Simulation summary

Within r2SCAN meta-GGA, Ni on Ga's site at the As core of the perfect 60° dislocation in GaAs (space group F-43m) (Burgers vector 1/2⟨110⟩, line along ⟨110⟩, glide plane (111), core structure: glide set, with a 5/7 ring and a single period, one defect per 16.0 Å of line) (remark: an electronic state is unsure) is found to have a nearest-neighbour distance of Ni in the bulk, charge state -1 of 2.35 Å, a Löwdin atomic charge on Ni in the bulk (q = -1) of 0.81 e and a Hirshfeld μ(Ni), bulk site, charge state -1 of 1.25 μB.